| Formula | Theory | Remark | n-SBH [eV] | p-SBH [eV] | expt. |
|---|---|---|---|---|---|
| AlGaAs2(110)–PtGe2 interface | r²SCAN with HSE06 band edges | this method failed a lab check: a barrier's change between two contacts on one III–V crystal; this method failed a lab check: a barrier's change between two nitrides or other such compounds on Si or Ge | 1.27 | 0.470 | - |
| NbRh3(110) contact on cubic ZnS(110) | r²SCAN+rVV10 with HSE06 band edges | this method failed a lab check: a barrier's change between two metals on one substrate | 1.70 | 1.71 | - |
| ZnS(110)–YSi interface | r²SCAN with HSE06 band edges | this method failed a lab check: a barrier's change between two contacts on one III–V crystal; this method failed a lab check: a barrier's change between two nitrides or other such compounds on Si or Ge | 1.22 | 2.14 | - |
| Si(110)–V interface | r²SCAN with HSE06 band edges | - | 0.450 | 0.669 | V on Si: Schottky barrier for electrons = 0.7 eV (n-type) |
| GaP(001)–Be interface | r²SCAN with HSE06 band edges | this method failed a lab check: a barrier's change between two contacts on one III–V crystal; this method failed a lab check: a barrier's change between two nitrides or other such compounds on Si or Ge | 0.980 | 1.25 | - |
| I4/mcm Zr2Si(101) on P42/mnm TiO2(110) | r²SCAN+rVV10 with HSE06 band edges | this method failed a lab check: a barrier's change between two metals on one substrate | 0.386 | 2.99 | - |
| Ir(100) contact on LiOH(001) | r²SCAN+rVV10 with HSE06 band edges | this method failed a lab check: a barrier's change between two metals on one substrate | 2.84 | 3.35 | - |
| In2AsP(110)–TaN interface | r²SCAN with HSE06 band edges | this method failed a lab check: a barrier's change between two contacts on one III–V crystal; this method failed a lab check: a barrier's change between two nitrides or other such compounds on Si or Ge | -0.187 | 0.938 | - |